Computed values

monoclinic As₂Se₃, O in an interstitial position by r²SCAN+rVV10 (remark: the guest may have taken a host atom's site) => Bader charge on O for defect charge state q = +2 -1.16 e